Simulation summary

1. AlMe2Cl adsorbed on bare W(110), coverage 0.88 per nm², intact: vdW-DF2 (remark: at best metastable, as a reacted form is lower in r2SCAN+rVV10) shortest adsorbate–surface Cl–W distance 2.62 Å
2. SiMe3Cl adsorbed on bare monoclinic WO3(001), coverage 0.92 per nm², intact: r2SCAN+rVV10 shortest adsorbate–surface Cl–W distance 2.88 Å, largest Si-Cl bond length change upon adsorption 0.046 Å
3. TiCl4 on the W-ended clean WC(0001) slab, coverage 1.14 per nm², intact: r2SCAN+rVV10 (remark: at best metastable, as a reacted form is lower in r2SCAN+rVV10) shortest adsorbate–surface Cl–W distance 2.62 Å, shortest adsorbate–surface Ti–W distance 2.40 Å, largest Ti-Cl bond length change upon adsorption 0.340 Å